DFT results

According to PBEsol (partly with r²SCAN force constants) + T-matrix and Boltzmann transport, a Te substitutional (Te_{Si}) in Si (neutral, defect concentration 1 × 10²⁰ cm⁻³) (remark: the same calculation in r2SCAN missed its lab check; rough, as its electronic state depends on the k-points; sensitive to a small gap between the defect's levels) has a mean phonon-defect scattering rate at 1 THz (force-constant perturbation only) of 0.43 ns⁻¹, a mean phonon-defect scattering rate at 1.5 THz (force-constant perturbation only) of 2.7 ns⁻¹, a mean phonon-defect scattering rate at 2 THz (force-constant perturbation only) of 13 ns⁻¹, a mean phonon-defect scattering rate at 3 THz (force-constant perturbation only) of 180 ns⁻¹, a mean phonon-defect scattering rate at 4 THz (force-constant perturbation only) of 92 ns⁻¹ and a mean phonon-defect scattering rate at 6 THz (force-constant perturbation only) of 96 ns⁻¹.

According to DFT-r2SCAN, an O atom (bonded to 2 In and 2 Ga at 1.89 to 2.39 Å) in amorphous In-Ga-O with In:Ga = 1:2 (quenched structure 5, no defects) (remark: such values missed their lab check; a learned potential made the glass) has a ¹⁷O quadrupole coupling C_Q (eQV_zz/h) of -2.24 MHz and a quadrupole asymmetry parameter η of 0.41.

At the RPBE//rev-vdW-DF2 level, decomposition of adsorbed Hf(NH₃)F₃ to adsorbed HfF₃ and adsorbed NH₃ on Hf/N-terminated HfN(100) shows an intrinsic activation energy of the surface step, from the adsorbed reactant of 0.41 eV.

At the DFT-HSE06 level, B on Si's site next to F on O's site in HfSiO4 [I41/amd] (charge +1, spin 1/2, about Cs symmetry, nucleus: F with 2 Hf at 2.10 to 2.23 Å, 1 B at 2.23 Å and 1 O at 2.39 Å, part of the defect, 2.42 Å from the atom with the most spin) shows a net unpaired spin inside the atomic Voronoi polyhedron of -0.001 electrons.

According to DFT-HSE06, Os on Si's site in α-quartz SiO2 [P3221] (charge -1, spin 3/2, about C2 symmetry, nucleus: O with 1 Si at 1.60 Å and 1 Os at 1.94 Å, 1.94 Å from the atom with the most spin, mean of 2 alike) has a ¹⁷O A-tensor eigenvalue of smallest magnitude of -3.01 MHz, a ¹⁷O principal hyperfine coupling constant (middle by magnitude) of -6.37 MHz, a ¹⁷O principal hyperfine coupling constant (largest in magnitude) of 8.75 MHz and a core-polarization contribution to the ¹⁷O isotropic hyperfine coupling constant of 6.23 MHz.

At the RPBE ΔSCF on r²SCAN+rVV10 geometries level, an N atom (in C8H20N2Si; bonded to H, C and Si, and to Ir of the surface) of reacted SiH2(NHtBu)2 (split into C8H20N2Si (on Ir) and 2 × H (on Ir)) on bare Ir(111) (coverage 0.63 per nm²) (remark: not checked against measurements; other products may be lower) shows a core-level N 1s binding-energy shift (relative to N bonded to H, C and Si in gaseous SiH2(NHtBu)2, after adding the adsorbate-free surface's work function) of 0.30 eV.

According to HSE06 on r²SCAN geometries, Ga_Cd-doped wurtzite CdSe (P63mc, 2.78% of Cd sites, 4.9×10²⁰ cm⁻³) (neutral dopants in a periodic supercell, lattice constants fixed at the undoped r2SCAN+rVV10 values, without SOC) (remark: not checked against measurements) has a number of free electrons per dopant atom of 1 and a computed forbidden energy gap of the dopant-free host of 1.559 eV.

At the PBEsol at r²SCAN's lattice level, a Si–Si defect pair (Si_{C}–Si_{C}) in 4H-SiC [P6₃mc, No. 186] (4H polytype, charge 0, Cs symmetry, local vibrational mode: the highest of 5, in a phonon gap) (remark: its lab check passed, but had no case like this) shows a mode frequency (harmonic) of 669 cm^-1.

According to LAK on r²SCAN geometries, an O atom (neighbours Zn at 1.98 Å (which has 3 O), Zn at 1.99 Å (4 O), Zn at 2.02 Å (4 O), In at 2.30 Å (6 O); 2.33 Å from the defect) at an O vacancy holding one H (charge +1; as H on metal; the missing O was bonded to 4 Zn; nearest metals Zn at 1.9 Å, Zn at 1.9 Å, Zn at 1.9 Å, Zn at 2.2 Å and Ga at 3.4 Å) in amorphous phase of In-Ga-Zn-O with 5:1:6 cation stoichiometry (remark: such values missed their lab check; a learned potential made the glass) has a ¹⁷O quadrupole coupling C_Q (eQV_zz/h) of -2.21 MHz and a quadrupole asymmetry parameter η of 0.60.

At the r²SCAN with HSE06 band edges level, Al substituting for Zn (Al_{Zn}) in ordered ZnSe₀.₂₅S₀.₇₅ [P4̄3m, No. 215] (atomically ordered alloy) (remark: this method missed its lab check) shows a most positive stable charge of 1 e and a minimum stable charge state of 0.00 e.

At the LC-ωPBE-D3(BJ)/SMD//B3LYP-D4 level, HF attack on a Si(GeH₃)(OH)₂-GeH₃ cluster representing SiGe with Si–Ge bond rupture in aqueous medium (cluster-continuum, 1 added explicit waters, etchant at 1 M, addition–elimination via an adduct) (remark: this method missed its lab check) shows a ΔG(separated reactants → reactant complex) at 25 °C of 23.2 kJ mol⁻¹, a ΔG_TS1 vs. isolated reactants (Si–F bond making plus 2 H transfers, T = 25 °C) of 84.4 kJ mol⁻¹, a G_rel of the intermediate (adduct, 25 °C, separated reactants as reference) of 58.8 kJ mol⁻¹, a Gibbs energy of the Si–Ge cleavage/H-transfer transition state TS2 at 25 °C relative to the reactants at infinite separation of 93.8 kJ mol⁻¹ and a Gibbs free energy change from the separated reactants to the product complex at 25 °C of -94.0 kJ mol⁻¹.

At the DFT-HSE06 level, O on N's site next to O on N's site in wurtzite AlN [P63mc] (charge +1, spin 1/2, about Cs symmetry, nucleus: N with 4 Al at 1.88 Å, 3.59 Å from the atom with the most spin) (remark: this charge is never the stable one) shows a ¹⁴N isotropic hyperfine coupling constant of 37.4 MHz, a nitrogen-14 anisotropic hyperfine parameter (A∥ − a)/2 of 3.02 MHz, a CQ(¹⁴N) of 0.14 MHz, a η of 0.40, a net unpaired spin inside the atomic Voronoi polyhedron of 0.075 electrons and a site-projected net spin of s character (PAW sphere) of 0.012 electrons.